First-principles data

HSE06 predicts that a neutral vacant oxygen site (VO) in sodalite-type Al6Cd4O12S (46-atom host supercell, chemical potentials taken from the elemental phases) (remark: doubtful: it includes the strain energy of another functional's geometry) has a formation enthalpy of 5.57 eV.

MACE-MPA-0 (machine-learned potential) gives ZrHfCu4Te6 in Cm a cell volume per atom of 25.6 Å³ per atom.

PBEsol predicts that Ca3PBr2Cl in P4/mmm has a B0 of 41 GPa.

r2SCAN+rVV10 gives gallium replacing sulfur (GaS) (site 3 of 8) in AsS2 in P21 (1 of 16 replaced) a calculated largest spacing between adjacent energy levels near the Fermi level of 0.643 eV and a calculated HOMO-LUMO gap of 0.370 eV.